crystal, system, method, remark, isotropic part of the ¹³⁹La hyperfine tensor [MHz], lanthanum-139 axial hyperfine parameter b (with A∥ = a + 2b) [MHz]
hexagonal lanthanum(III) oxide, "N–Ge defect pair (N_O–Ge_La), charge +1, spin 1/2, on the O site with 4 La at a mean 2.39 Å, about C1 symmetry, nucleus: La with 6 O at 2.36 to 2.69 Å and 1 N at 2.73 Å, 2.73 Å from the atom with the most spin", PBEsol on HSE06 geometries, this charge is never the stable one; the isotropic part lacks core polarization, 24.1, 16.1